InSb in Pa-3, (001) surface plane, 11.9 Å film; DFT-PBEsol; conduction band minimum below the vacuum level 4.3 eV; vs experimental value: InSb (zincblende, F-43m): electron affinity 4.59 eV (298 K)
Sn2GeSiO8 in Imm2, Sb substitutional on Sn (Sb_Sn) (site 1 of 2), 1 in 8; vdW-DF-cx (remark: doubtful: it includes the strain energy of another functional's geometry); substitutional energy 1.9 eV
chalcopyrite CuAlS2 in I-42d, (110) surface plane, 5.7 Å film; PW91+U; ionisation energy 6.2 eV
α-GeSe in Pnma; DFT (LDA) (remark: doubtful); average electron effective mass 0.25 m0
alpha-MoB2, neutral Mo vacancy (V_Mo), 24-atom cell; DFT-PBEsol; average DOS within approximately ±0.4 eV of the Fermi level 0.446 states/eV per atom
TaCu in R-3m, (11-20) surface plane, 7.0 Å film; DFT-PBE; average nearest-neighbour interatomic distance 2.623 Å; geometric slab thickness excluding atomic radii 5.340 Å; shortest interatomic distance d_min 2.523 Å
GeSiO4 in C222_1, neutral Li at an interstitial site (Li_i), 24-atom cell; DFT (LDA); computed widest gap in the density of states around EF 3.828 eV; computed energy separation between the highest filled and lowest empty states 0.000 eV
BiSbSe2Te in C2/m; PET-OMAD-S+D3(BJ) (machine-learned potential); E_f -0.2 eV atom⁻¹
famatinite-type Cu3SbSe4, neutral Cu on the Sb site (Cu_Sb), 32-atom cell; DFT (LDA); average DOS within approximately ±0.4 eV of the Fermi level 0.506 states/eV per atom
Na6TlBi in R-3m, neutral Tl vacancy, 32-atom cell, from the pure elements; DFT-PBEsol; defect formation energy 0.5 eV
Fe2AsCl in P4mm, two-dimensional structure, 2 layers; DFT (LDA) (remark: doubtful); E_vac − EF 5.4 eV
rhombohedral Sb2Se3, neutral Cu at an interstitial site (Cu_i), 35-atom cell, Sb-rich; RPBE (remark: doubtful: it includes the strain energy of another functional's geometry); defect formation energy 1.2 eV